{"compound": "FeMo₂", "space_group": "P3̄m1", "system": "P3̄m1 atomic arrangement with 50% mixed pairs", "method": "EAM (force field)", "energy per atom referenced to the P3̄m1-ordered phase with 67% unlike pairs [meV/atom]": 39.77}